Simulation summary

Task: estimate the r2SCAN0 result for PdSnSi22O48 (C2/m).
Answer: atomic volume 7.9 Å3/atom

Q: What does r2SCAN+U give for Sr<sub>2</sub>CuO<sub>3</sub> (strontium copper oxide) (Immm)?
A: The formation energy from the elements is -2.38 eV/atom.

Q: What does HSE06 give for La2MgGeO6 (R-3)?
A: The calculated minimum direct band gap is 6.11 eV.

Q: What does r²SCAN give for Sc<sub>4</sub>Ir<sub>7</sub>As<sub>6</sub> (scandium iridium arsenide) (Im-3m)?
A: The mass density is 12.00 g/cm^3, the E<sub>compound</sub> − E<sub>competing</sub> phases is 40 meV atom⁻¹, the cohesive energy (E<sub>coh</sub>) is 5.74 eV/atom and the DOS(E<sub>F</sub>) is 0.33 per eV per atom.

Q: What does G0W0@r2SCAN give for BeZnAl<sub>2</sub>As<sub>2</sub>Te<sub>2</sub> (P-42<sub>1</sub>m) (start: r²SCAN)?
A: The lowest direct QP gap from one-shot GW starting from r2SCAN is 2.75 eV and the E<sub>g</sub>,dir − E<sub>g</sub> (G0W0 on r2SCAN) is 0.00 eV.

Q: What does HSE06 give for monoclinic BaBiO3 (C2/m)?
A: The calculated minimum direct band gap is 1.77 eV and the calculated band gap including spin-orbit coupling is 0.59 eV.

Task: estimate the r²SCAN result for GdTi<sub>4</sub>C<sub>2</sub>O<sub>4</sub>(001) surface (P2/m).
Answer: specific surface energy 1.26 J m⁻²

Task: estimate the r²SCAN result for Hf2GaC (R-3m).
Answer: incompressibility 147 GPa

Task: estimate the r2SCAN+rVV10 result for interstitial H in Li4Hg29Mn2Se32 (Cmm2).
Answer: relaxation volume Ω<sub>rel</sub> of an interstitial hydrogen atom -4.5 Å³ and change in total magnetization of the cell upon insertion of one H atom 0.00 Bohr magnetons

Q: What does r2SCAN+rVV10 give for Zn<sub>2</sub>Sn<sub>2</sub>Sb<sub>3</sub>As(001) surface (C2) (remark: may be polar)?
A: The specific surface energy is 0.71 J m⁻².

Task: estimate the r²SCAN result for Ti9Ru15Ge8 (F-43m).
Answer: net spin moment 0.07 μB/atom

Q: What does a learned potential, on slabs that it relaxed and DFT didn't give for Ba<sub>5</sub>Ru<sub>6</sub>O<sub>24</sub> (barium ruthenium oxide) (P-1)?
A: The area-weighted surface energy of the Wulff shape (MLIP-relaxed slabs, no DFT relaxation) is 0.31 J m⁻², the Wulff area fraction of the main facet family from slabs relaxed with a machine-learning potential but not with DFT is 40 %, the flatness of the Wulff construction from slabs optimized with a machine-learned interatomic potential and not with DFT is 1.44, the equilibrium morphology elongation (slabs optimised with an ML potential, not with DFT) is 1.3 and the Wulff shape sphericity (MLIP-relaxed slabs, no DFT relaxation) is 0.84.

Q: What does HSE06 give for Gd<sub>3</sub>TiO<sub>6</sub> (gadolinium titanium oxide) (Ia-3)?
A: The calculated band gap is 2.04 eV.

Task: estimate the HSE06 result for WSi<sub>7</sub>Se<sub>8</sub>S<sub>7</sub>F (P1).
Answer: calculated minimum direct band gap 2.40 eV

Task: estimate the r²SCAN result for the (102) surface plane of Ca<sub>5</sub>Au<sub>2</sub>Sb (calcium gold antimonide) (I4/mcm).
Answer: specific surface energy 0.63 J m⁻²

Q: What does PBEsol give for the (100) surface plane of Sc<sub>3</sub>RuC<sub>4</sub> (scandium ruthenium carbide) (Immm)?
A: The E<sub>vac</sub> − E<sub>F</sub> is 3.55 eV.

Task: estimate the r2SCAN+rVV10 result for TlGa<sub>2</sub>(BO<sub>3</sub>)<sub>3</sub> (C2/c).
Answer: electron effective mass m* 0.60 m₀

Q: What does r²SCAN give for the (10-11) surface plane of NaTaSe<sub>2</sub> (sodium tantalum selenide) (P6<sub>3</sub>/mmc) (remark: perhaps lowered by a distortion)?
A: The specific surface energy is 0.62 J m⁻².

Task: estimate the r²SCAN result for BiHf<sub>7</sub>Zr<sub>8</sub>O<sub>32</sub> (bismuth hafnium zirconium oxide) (Cmm2) (no spin).
Answer: mass density 8.19 g/cm^3 and cohesive energy (E<sub>coh</sub>) 7.37 eV/atom

Q: What does r²SCAN give for Hf<sub>4</sub>CN (R-3m)?
A: The net spin moment is 0.00 μB/atom.

Task: estimate the vdW-DF-cx result for Bi<sub>2</sub>SeS<sub>2</sub> (Pnma).
Answer: atomic volume 25.4 Å3/atom

Task: estimate the r²SCAN result for RbNaCu<sub>2</sub>O<sub>4</sub> (rubidium sodium copper oxide) (Pnma).
Answer: incompressibility 38 GPa

Task: estimate the r²SCAN result for LuNi intermetallic (Pnma).
Answer: atomic volume 18.5 Å3/atom

Q: What does r²SCAN give for SiC (I-43d)?
A: The mass density is 3.27 g/cm^3, the E<sub>compound</sub> − E<sub>competing</sub> phases is 548 meV atom⁻¹ and the cohesive energy (E<sub>coh</sub>) is 5.89 eV/atom.
Experiment gives SiC (4H, P63mc) a density of 3.21 g/cm³. Experiment gives SiC (phase not stated) a cohesive energy of 1185 kJ/mol, or 6.141 eV per atom.